| Compound | Space group | Functional | Elastic shear modulus [GPa] | Young's modulus E [GPa] |
|---|---|---|---|---|
| In2SbSe2 | C2/m, no. 12 | r²SCAN+rVV10 | 19 | 47 |